## S on C's site with added H near the interface of SiO2 on 4H-SiC(11-20), 2.2 Å into the 4H-SiC from interface 1
DFT-HSE06 results
remark: one site in one model; includes a wider rearrangement of the stack; not checked against measurements
binding energy (positive if bound) relative to interstitial H 6.8 Å into the 4H-SiC (Fermi level at the VBM of 4H-SiC): 1.26 eV